Calculated properties

r2SCANh+SOC predicts that Ba4N2HBr (#166) (-1.5% equibiaxial strain in (0001)) has a computed minimum vertical band gap of 1.993 eV.
mBJ predicts that CsAlC2S6 (#148) has a computed minimum vertical band gap of 1.903 eV.